Calculated properties

An O atom (bonded to 2 Ga and 2 Zn; to 1 Ga and 2 Zn without the defect; 3.22 Å from the defect) at an O vacancy (charge +2; the missing O was bonded to 3 In and 1 Ga; nearest metals Ga at 2.1 Å, In at 2.3 Å, In at 2.4 Å, In at 2.5 Å and Zn at 3.1 Å) in InGaZnO4 in the amorphous state was studied in LAK on r²SCAN geometries (remark: such values missed their lab check; a learned potential made the glass; includes a lasting rearrangement of the glass), where its ¹⁷O quadrupole coupling C_Q (eQV_zz/h) equals 2.99 MHz.